1. Ba2HfBiO6 [P-1], -1.6% (010) biaxial strain: MACE-MPA-0 (machine-learned potential) (remark: doubtful) strain energy per atom 5.722 meV per atom, mean in-plane stress σ$_∥$ (positive = tensile) -3.636 GPa
2. nitrogen [Immm], under 6 GPa: PET-OMAD-S+D3(BJ) (machine-learned potential) V/N 13 Å³/atom